C15 ScNi2(100) grown on trigonal GaPO4(10-12), lattice match 3 by r²SCAN+rVV10 (remark: this method failed a lab check: work of separation) => ideal work of separation (W_sep) 3.17 J/m²
Mg3Ga2Se6 in C2, carriers: electrons by HSE06 => minimum direct CB1–CB2 splitting near the CBM (HSE06, up to 5 eV) 1.06 eV